Calculated properties

dielectric-dependent r2SCAN hybrid on r2SCAN geometries predicts that P-site S in the core of the 90° P-core Shockley partial in cubic indium phosphide [F-43m, no. 216] (Burgers vector 1/6⟨112⟩, line along ⟨110⟩, glide plane (111), core structure: glide set, with the double-period reconstruction, one defect per 16.7 Å of line) (remark: the same calculation in r2SCAN missed its lab check in Si; only the best place tried, as it's hardly bound or is repelled; includes the potential of a charged line, which depends on the cell) has a defect–dislocation interaction energy at defect charge q = +1, with attraction counted as positive of -0.01 eV.
HSE06 on r2SCAN geometries predicts that Au_i at the 90° Shockley partial in cubic silicon [Fd-3m, no. 227] (Burgers vector 1/6⟨112⟩, line along ⟨110⟩, glide plane (111), core structure: glide set, with the single-period reconstruction, one defect per 15.4 Å of line) (remark: the same calculation in r2SCAN missed its lab check; the clean core has a lower form, which was corrected for) has a binding energy to the dislocation (positive = attractive) at a Fermi level 0.1 eV above the VBM of 1.50 eV and a binding energy to the dislocation (positive = attractive) at a Fermi level 0.98 eV above the VBM of 2.10 eV.
dielectric-dependent r2SCAN hybrid on r2SCAN geometries predicts that Ga_Si at the C core of the 90° Shockley partial dislocation in cubic silicon carbide [F-43m, no. 216] (Burgers vector 1/6⟨112⟩, line along ⟨110⟩, glide plane (111), core structure: glide set, with the double-period reconstruction, one defect per 12.3 Å of line) (remark: the same calculation in r2SCAN missed its lab check in Si) has a defect–dislocation interaction energy at defect charge q = -1, with attraction counted as positive of 0.55 eV.
r2SCAN predicts that Ge_As at the Ga core of the 30° Shockley partial dislocation in cubic gallium arsenide [F-43m, no. 216] (Burgers vector 1/6⟨112⟩, line along ⟨110⟩, glide plane (111), core structure: glide set, with its core atoms paired along the line, one defect per 16.0 Å of line) (remark: this method missed its lab check in Si; only the best place tried, as it's hardly bound or is repelled; includes the potential of a charged line, which depends on the cell) has an E_b to the dislocation (E_b > 0 attractive), E_F at midgap, q_core = +1, q_bulk = -1 of -0.02 eV.
r2SCAN predicts that Se on Ge's site at the 30° Shockley partial in Ge [Fd-3m] (Burgers vector 1/6⟨112⟩, line along ⟨110⟩, glide plane (111), core structure: glide set, with its core atoms paired along the line, one defect per 16.1 Å of line) (remark: this method missed its lab check in Si) has an E_b to the dislocation (E_b > 0 attractive), E_F at midgap, q_core = 0, q_bulk = +1 of 0.92 eV and a defect–dislocation interaction energy at defect charge q = 0, with attraction counted as positive of 1.11 eV.